DFT results

Task: estimate the PBEsol + Boltzmann transport result for Ti-adsorbed hcp Ru(11-20) surface with one Ti adatom per surface cell (in-plane cell area 80 Å²) (remark: the same calculation in r2SCAN missed its lab check).
Answer: degree of diffuse electron scattering, 1 - p (0 when purely specular) 0.710, (ρ_film − ρ0)·t/2 for a thick film with two identical surfaces, averaged over current directions 5.49 μΩ cm nm, thickness-normalized surface resistivity contribution, Δρ·t per surface, thick film, [0001] current direction 3.02 μΩ cm nm, thickness-normalized surface resistivity contribution, Δρ·t per surface, thick film, [1-100] current direction 7.97 μΩ cm nm, non-specular (diffuse) scattering cross section per defect 7.4 Å² and increase in ρt over the clean surface, normalized to 1 defect per nm² 0.57 μΩ cm nm

Task: estimate the LAK + Boltzmann transport result for NiAl(110) in the CsCl structure with 7.5 × 10^14 F atoms/cm², deposited at random and then annealed (2 structures sampled and averaged, surface repeat unit of 93 Å²) (remark: the same calculation in r2SCAN missed its lab check on pure metals).
Answer: degree of diffuse electron scattering, 1 - p (0 when purely specular) 0.768, (ρ_film − ρ0)·t/2 for a thick film with two identical surfaces, averaged over current directions 10.69 μΩ cm nm, thickness-normalized surface resistivity contribution, Δρ·t per surface, thick film, [001] current direction 7.54 μΩ cm nm and thickness-normalized surface resistivity contribution, Δρ·t per surface, thick film, [1-10] current direction 13.84 μΩ cm nm

Q: What does r²SCAN + Boltzmann transport give for face-centred cubic rhodium (100) surface carrying one aluminum adatom per surface cell (in-plane cell area 116 Å²) (remark: this method missed its lab check)?
A: The degree of diffuse electron scattering, 1 - p (0 when purely specular) is 0.484, the excess resistivity × film thickness per surface, thick-film limit is 3.22 μΩ cm nm, the non-specular (diffuse) scattering cross section per defect is 8.7 Å² and the increase in ρt over the clean surface, normalized to 1 defect per nm² is 0.58 μΩ cm nm.